Computed values

Q: What does DFT-PBEsol give for orthorhombic MgZn₃O₄ (Pmmm)?
A: The average volume per atom is 9.7 Å^3/atom.

Task: estimate the DFT-r2SCAN result for rhombohedral Pt₃SiGe₄ (R3m) (remark: without LO-TO splitting).
Answer: highest phonon wavenumber at q = 0 (without LO–TO splitting) 346 1/cm